First-principles data

formula & space group & theory & result \\
\hline
Ca$_{2}$OF$_{2}$ & #164 & DFT-HSE06 & calculated lowest direct bandgap 6.70 eV \\
CaMgAg & #62 & DFT-r2SCAN & solar absorptance α$_{s}$ (flat surface) 21 %; −ε$_{1}$/ε$_{2}$ at 350 nm 1.56; optical reflectivity at a wavelength of 350 nm 64 %; visible light transmittance of a film 10 nm thick 40 %; difference in %R between polarizations (λ = 350 nm) 8 points \\